{"formula": "carbon dangling bond (three silicon neighbors) with added fluorine near the interface between SiO2 and the polar faces of 4H-SiC", "case": "1.0 Å into the 4H-SiC from interface 2, the C face, (000-1), of 4H-SiC against SiO2", "xc": "r²SCAN", "remark": "one site in one model; the site was built around H, so may be tight; a lower structure may be missing; not checked against measurements", "binding energy (positive if bound) relative to interstitial F 7.3 Å into the 4H-SiC (Fermi level at the VBM of 4H-SiC) [eV]": 3.80, "binding energy (positive if bound) relative to interstitial F 7.3 Å into the 4H-SiC (Fermi level at mid-gap of 4H-SiC) [eV]": 3.88, "binding energy (positive if bound) relative to interstitial F 7.3 Å into the 4H-SiC (Fermi level at the CBM of 4H-SiC) [eV]": 1.34}